Computed values

Calculations on rhombohedral Au6 Sr2 Zn3 (R3̄c) (r2SCAN-relaxed structure) with LAK yield a ρ₀λ product along a (constant mean free path approximation) of 19.0 ×10⁻¹⁶ Ω m², a ρ₀λ product along c (constant mean free path approximation) of 17.6 ×10⁻¹⁶ Ω m² and a ρλ product (constant mean free path, from the direction-averaged conductivity) of 18.5 ×10⁻¹⁶ Ω m². With rev-vdW-DF2, we obtain for S placed in a single Ti vacancy 1.3 Å below the γ-TiAl(110) surface with Al termination (Miller indices in the 4-atom cell setting) (remark: this method missed its lab check on pure metals) an E_sub (S from H₂S(g) − H₂(g), Ti to Ti(s)) of -0.44 eV and a segregation energy relative to the equivalent site 4.2 Å below the surface (negative if this site is favored) of -0.42 eV. With r2SCAN+rVV10, we obtain for C₂H₄/chlorinated rutile-TiO₂(110) (Cl_t 2.6 nm⁻², Cl_br 2.6 nm⁻²) (molecularly adsorbed at 0.87 per nm²) a deformation energy of the substrate of 0.11 eV, a distortion energy of the adsorbate, E_dist,ads of 0.01 eV, a ΔE_int of the deformed adsorbate and slab of -0.66 eV, a nonlocal correlation contribution to the adsorption energy (dispersion) of -0.28 eV, a change in vibrational zero-point energy (ZPE) due to adsorption of 0.05 eV and a largest harmonic wavenumber of the adsorbed species of 3228 cm⁻¹. With r2SCAN+rVV10, we obtain for the reaction SnCl2(g) → SnCl2* (addition to dangling bonds; the Sn atom bridges the two sites) at the two atoms of one dimer (bare Si and bare Si) on otherwise H-covered Si(001)-2×1 (2.36 nm² cell) a change in the cell's outward dipole (with the products adsorbed, from the surface before the step) of -0.48 e Å.